r²SCAN gives Y2Zr3Si4 (P21/c) a mean Bader basin volume (Y) of 16.1 Å³, a mean Bader basin volume (Zr) of 16.0 Å³ and a mean Bader basin volume (Si) of 25.4 Å³. r²SCAN predicts that TaVMo2 (P4/mmm) has a plasma frequency of 7.74 eV, a rms Fermi velocity of 7.68 ×10⁵ m/s, a resistivity times mean free path of 6.78 ×10⁻¹⁶ Ω m², a lowest plasma frequency of 7.68 eV, a highest plasma frequency of 7.88 eV and a resistivity times mean free path along best axis of 6.75 ×10⁻¹⁶ Ω m². r²SCAN gives HfTi2C2 (R-3m) a colour CIELAB (L*) of 72, a colour CIELAB (a*) of 0.00, a colour CIELAB (b*) of 1 and a colour CIELAB (C*) of 1. r²SCAN predicts that K3BiCd2O6 (C2/m) has a mean electron effective mass of 0.42 m_e. r2SCAN+rVV10 gives La2Se5 (Cmcm) a unscreened plasma energy of free electrons of 5.79 eV, a least unscreened plasma energy over polarisations of 0.06 eV, a lowest plasmon of 2.59 eV, a width of clear window above plasmon of 0.00 eV, a plasmonic quality −ε1/ε2 at 633 nm of 1.3 and a sunlight absorbed by an opaque piece of 42 %. r2SCAN+U predicts that La2NiScO6 (P2_1/c) has a mean spins with what they induce (Ni) of 1 μB. r²SCAN predicts that Ca5ZnGa4 (P4/mmm) has a formation energy of -0.4 eV/atom. r²SCAN gives Sc3TeSe (P2_1/m) a bulk modulus of 71 GPa. r²SCAN predicts that La3ZnGa2 (P-3m1) has a mean Bader charge (La) of 1.19 e, a mean Bader charge (Zn) of -0.91 e and a mean Bader charge (Ga) of -1.33 e. r²SCAN gives LuRhSn (P-62m) an electrons per atom (filled shells, Lu 5d) of 2.1, a band centre from the Fermi level (filled shells, Lu 5d) of -2.61 eV, an electrons per atom (filled shells, Lu 4f) of 14, a band centre from the Fermi level (filled shells, Lu 4f) of -4.73 eV, an electrons per atom (filled shells, Rh 4d) of 8.4 and a band centre from the Fermi level (filled shells, Rh 4d) of -2.34 eV. r2SCAN+rVV10 gives Au2GeTe3 (Cmc2_1) a states at the Fermi level per eV per atom of its element (Au 5d) of 0.018, a states at the Fermi level per eV per atom of its element (Ge 4s) of 0.032, a states at the Fermi level per eV per atom of its element (Ge 4p) of 0.016, a states at the Fermi level per eV per atom of its element (Te 5s) of 0.002 and a states at the Fermi level per eV per atom of its element (Te 5p) of 0.053. r2SCAN+U predicts that NiSb2F8 (C2/c) has an electron mass (at 9° from a) of 14 m_e, an electron mass (at 9° from the normal to the ab plane) of 20 m_e and an electron mass (along b) of 39 m_e. r²SCAN predicts that Ca2Ir2ZnGe3 (Cm) has an interband ε2 (3 eV) of 9.9 and an interband ε2 (5 eV) of 7.1. r2SCAN+rVV10 predicts that CsTlMgBr6 (P312) has a mean Bader charge (Cs) of 0.88 e, a mean Bader charge (Tl) of 1.18 e, a mean Bader charge (Mg) of 1.71 e and a mean Bader charge (Br) of -0.63 e. r2SCAN+U gives MgMnF6 (R-3) a net magnetic moment of 0.4 μB/atom. r2SCAN+rVV10 predicts that CH2ClHgN5 (P2_1/c) has an electron density of states mass of 0.76 m_e, an effective density of conduction states at 300 K of 1.7e+19 per cm³, a distance to the next conduction band of 0.62 eV, a hole mass of 6.7 m_e, a hole density of states mass of 12 m_e and an effective density of valence states at 300 K of 1e+21 per cm³.